compound  symmetry  system  functional  remark  result
elemental silicon (Si)  -  zinc–lithium defect pair (Zn<sub>Si</sub>–Li<sub>i</sub>), charge 0, spin 1/2, about C1 symmetry, nucleus: Si with 4 Si at 2.36 to 2.37 Å, 3.82 Å from the atom with the most spin  HSE06  probably depends on the cell's size  atomic spin population (Voronoi partitioning) 0.032 electrons; N<sub>s</sub>↑ − N<sub>s</sub>↓ in the atom's PAW sphere 0.001 electrons; p-orbital spin population in the atom's PAW sphere 0.014 electrons; atomic d spin population ρ<sub>d</sub> (PAW sphere) 0.001 electrons
trigonal tungsten semicarbide (W<sub>2</sub>C)  P-31m, trigonal  lanthanum substituting for tungsten  RPBE on r²SCAN geometries  not checked against measurements  dissolution energy of La with elemental bulk La and W as reference states 3.04 eV